formula	system	functional	remark	segregation energy from the same sort of site in bulk RuAl (negative if bound) (most stable site) [eV]
Ni substituting for Al at the Σ7 (321)[-111] symmetric tilt grain boundary in CsCl-type RuAl	1.0 solute atoms per nm²	r2SCAN	not checked against measurements	-0.27